Simulation summary

Calculations on thorium nitride chloride (ThNCl) [#166] with r2SCAN+rVV10 yield a net magnetic moment of 0.00 μB per atom. With r²SCAN, we obtain for Mg6Bi2O9 [#2] a net magnetic moment of 0.00 μB per atom. Calculations on Y2BaSiO3N2 [#69] with PBE0 yield a net magnetic moment of 0.00 μB per atom. With r²SCAN, we obtain for BiCeBa2O6 [#2] a net magnetic moment of 0.00 μB per atom.